DFT results

gallium zinc oxide (amorphous, 1 Ga per 2 Zn), O atom (bonded to 2 Ga and 1 Zn; 3.29 Å from the defect) at interstitial H (charge -1; as H on metal; nearest metals Zn at 1.6 Å, Zn at 2.0 Å, Zn at 2.7 Å, Zn at 2.9 Å and Zn at 3.0 Å) by r2SCAN (remark: not checked against measurements; a learned potential made the glass; usually not the lowest form at this charge; includes a lasting rearrangement of the glass; without the cell's charged background, about 0.2 eV higher per unit of positive charge; with the core hole its sign may differ) -> O 1s binding energy shift in the initial-state approximation, relative to the O mean in the pristine film 0.47 eV, change in the atom's initial-state O 1s binding energy on introducing the defect 0.49 eV
the aqueous cleavage of the Si-N bond of Si(OSiH3)2(NH2)-NHSiH3 (a cluster model of silicon oxynitride) by OH⁻ with N(CH3)4⁺, 3 further explicit waters, etchant at 1 mol/L, its parts already together, associative path by ωB97M-V/SMD//B3LYP-D4 (remark: this method missed its lab check; probably overstates the barrier, as another protonated group would leave first; ωB97M-V's Si-N barriers are far below those from measured etch rates) -> gas-phase ΔE_el part of the activation Gibbs energy at 25 °C -40.3 kJ mol⁻¹, ΔΔG‡_solv (continuum model, 25 °C) 97.1 kJ mol⁻¹, ΔZPVE term in ΔG‡ (25 °C) -12.0 kJ mol⁻¹, ΔH‡_thermal (25 °C, excl. ZPE) -4.0 kJ mol⁻¹, activation entropy term −TΔS‡ at 25 °C 7.9 kJ mol⁻¹